Simulation summary

Ni substituting for Cu in YCuBC in P4/nmm (1 in 8) was studied in optB88-vdW, where its DOS within ~0.4 eV of E_F equals 0.299 states/eV per atom.
Within r2SCAN meta-GGA, Ti-site Zr (Zr_{Ti}) in GaTi2 in I4/mmm, tetragonal (1 in 18) is found to have a DOS within ~0.4 eV of E_F of 0.662 states/eV per atom.
Within N12, Te-site Cl (Cl_{Te}) (site 2 of 2) in Sn2AsTe in P-3m1, trigonal (1 in 9) is found to have a DOS within ~0.4 eV of E_F of 0.440 states/eV per atom.
Within TM, a neutral As-on-Pd antisite (As_{Pd}) (10-fold site) in Pd6Ca2As3 in P31m, trigonal (33-atom cell) is found to have a DOS within ~0.4 eV of E_F of 0.376 states/eV per atom.
Within DFT (PBEsol), a neutral Se vacancy defect (Vac_{Se}) in Ga3Se4 in P-43m, cubic (28-atom cell) is found to have a DOS within ~0.4 eV of E_F of 0.066 states/eV per atom.
YAuSi in P31m was studied in mBEEF, where its DOS within ~0.4 eV of E_F equals 0.187 states/eV per atom.
Within r2SCAN+rVV10, TaW3Mo2 in P4/mmm is found to have a DOS within ~0.4 eV of E_F of 0.423 states/eV per atom.
Within r2SCAN meta-GGA, Nb2MoSi in P42/mmc is found to have a DOS within ~0.4 eV of E_F of 0.628 states/eV per atom, an isotropic shear modulus μ (Hill approximation) of 117.9 GPa, a Young's modulus (Voigt–Reuss–Hill average) of 298.9 GPa, a C11 of 387.5 GPa, a C12 of 132.2 GPa and a C13 of 117.1 GPa.
Within mBEEF, Sc10Sb3As3 in P-62m, hexagonal is found to have a DOS within ~0.4 eV of E_F of 0.746 states/eV per atom.
A neutral Zr vacancy defect (Vac_{Zr}) in Zr2Hf6N in Fm-3m, cubic (36-atom cell) was studied in HSE06 hybrid DFT, where its DOS within ~0.4 eV of E_F equals 0.758 states/eV per atom.
Within DFT (PBEsol), Al substituting for In (site 1 of 3) in Pt3In2 in P63/mmc (1 in 16) (remark: doubtful) is found to have a DOS within ~0.4 eV of E_F of 0.215 states/eV per atom.
A neutral Pt self-interstitial (Pt_{i}) in Pt3RhSr2Si4 in P-4m2, tetragonal (30-atom cell) was studied in HSE06 hybrid DFT, where its DOS within ~0.4 eV of E_F equals 0.358 states/eV per atom.
AuCo3N in Pm-3m, cubic was studied in DFT (PBEsol), where its DOS within ~0.4 eV of E_F equals 1.071 states/eV per atom, its spin polarization P close to the Fermi level equals -65.85 %, its largest on-site spin moment equals 1.365 μ_B, its E_MAE (easy axis > 0) equals 0.000 meV/atom, its magnetocrystalline anisotropy constant K (K > 0 for an easy axis) equals 0.000 MJ/m³ and its orbital moment of the most magnetic element equals 0.027 μ_B.
Within HSE06 hybrid DFT, Sr-site La (La_{Sr}) in AlZnSrBa in R3m, rhombohedral (1 in 7) is found to have a DOS within ~0.4 eV of E_F of 0.786 states/eV per atom.
Within r2SCAN meta-GGA, a neutral Au vacancy in Ca2Ir3AuGe4 in P-4m2 (40-atom cell) is found to have a DOS within ~0.4 eV of E_F of 0.486 states/eV per atom.
Within HSE12s, TiHf7C6N2 in Cm, monoclinic is found to have a DOS within ~0.4 eV of E_F of 0.120 states/eV per atom.
Fe-site As (As_{Fe}) in L12 Pd3Fe (1 in 8) was studied in HSE06 hybrid DFT, where its DOS within ~0.4 eV of E_F equals 0.394 states/eV per atom, its spin polarization P close to the Fermi level equals -32.73 %, its total spin moment m_s of the cell equals 31.74 μ_B and its largest on-site spin moment equals 3.868 μ_B.
Within HSE12s, a neutral Zn-on-Y antisite in YNi2Zn3 in P6/mmm (36-atom cell) is found to have a DOS within ~0.4 eV of E_F of 0.454 states/eV per atom.
Within r2SCAN+SOC, Si-site Ge (Ge_{Si}) (site 1 of 3) in AgPt3La2Si4 in P-4m2, tetragonal (12.5% Ge) is found to have a DOS within ~0.4 eV of E_F of 0.403 states/eV per atom.
Within DFT (PBEsol), Pt-site Pb (Pb_{Pt}) in Pt2Si3 in P63/mmc, hexagonal (1 in 12) is found to have a DOS within ~0.4 eV of E_F of 0.303 states/eV per atom.
A neutral Pt-on-Al antisite (next to 6 Al, 6 Ni and 2 Pt) in PtNi5Al6 in Pmmm (24-atom cell) was studied in DFT-LDA, where its DOS within ~0.4 eV of E_F equals 0.464 states/eV per atom.
Within r2SCAN meta-GGA, a neutral Sr-on-Ba antisite (Sr_{Ba}) in SrBa in P63/mmc, hexagonal (36-atom cell) is found to have a DOS within ~0.4 eV of E_F of 1.484 states/eV per atom.
A substitutional Y atom (Y_{W}) in body-centered cubic W (1 in 32) was studied in HSE06 hybrid DFT, where its DOS within ~0.4 eV of E_F equals 0.315 states/eV per atom.
Within r2SCAN meta-GGA, Al8CuPtRh2 in C222, orthorhombic (remark: doubtful: the cell's symmetry or starting geometry may have kept it from a lower structure) is found to have a DOS within ~0.4 eV of E_F of 0.371 states/eV per atom.